[GGA-PBE] quartz (SiO₂) [P3₁21], pressurized to 10 GPa: lowest optical phonon at the zone centre (negative if imaginary) = 148.2 cm⁻¹